According to a learned potential, Al4NiZn [I4_1/amd] (pair: Al Zn) has a minimum MLIP antisite pair formation energy (cells relaxed with the MLIP, not with DFT) of 0.79 eV and an E(lowest other ordering) − E(crystal) from an ML potential (ML-relaxed cells without DFT relaxation, smallest cells only unless clearly negative in another) of 63 meV atom⁻¹.